Calculated properties

1. theta-alumina, vacancy on the O sublattice, q = +1, S = 1/2, 3-fold coordinated O site with a mean Al–O distance of 1.83 Å, approximate Cs symmetry: r2SCAN on HSE06 geometries (remark: this charge is never the stable one) total net spin on aluminum atoms 0.68 electrons, total net spin on oxygen atoms 0.32 electrons
2. aluminum nitride (AlN), vacancy-O pair (V_Al–O_N), defect charge -1, electron spin 1/2, point symmetry ~C1: r2SCAN on HSE06 geometries total net spin on aluminum atoms 0.00 electrons, total net spin on nitrogen atoms 1.00 electrons, total net spin on oxygen atoms 0.00 electrons